Compound  System  Functional  Lowest Hirshfeld spin population on one CH group  Highest Hirshfeld spin population on one CH group
gaseous C6H5Br⁺  doublet, cation of: bromobenzene  ωB97X-D3(BJ)  0.01  0.29